Computed values

Ti4TaC5 (space group I4/m) was studied in revTPSS (remark: doubtful: it includes the strain energy of another functional's geometry), where its formation energy equals -1.0 eV atom⁻¹.
Within r2SCAN meta-GGA, Cd2PtO4 (space group Cmmm) (on the lattice of Ca2PtO4) is found to have a bulk modulus B of 109 GPa.
NbCo3Si2 (space group P4/mmm) was studied in DFT-LDA, where its calculated E_gap equals 0.0 eV.
Within HSE06 hybrid DFT, RhC6N6H3 (space group P-31m) (-1.2% biaxial strain in the (0001) plane) (remark: doubtful) is found to have an electron effective mass of 2.10 mₑ.